When an H atom (neighbours Zn at 1.65 Å (which has 3 O), In at 1.83 Å (4 O); nearest O at 2.75 and 2.96 Å) at an O vacancy holding one H (charge +1; as H on metal; the missing O was bonded to 2 In and 2 Zn; nearest metals Zn at 1.7 Å, In at 2.3 Å, Zn at 2.4 Å, In at 2.8 Å and Zn at 4.3 Å) in amorphous InGaZnO4 of low density (5.24 g/cm³) is calculated with HSE06 on r2SCAN geometries (remark: such values missed their lab check, which had only other elements; a learned potential made the glass; includes a lasting rearrangement of the glass), the NQCC C_Q for ²H is 0.075 MHz and the quadrupolar asymmetry is 0.26.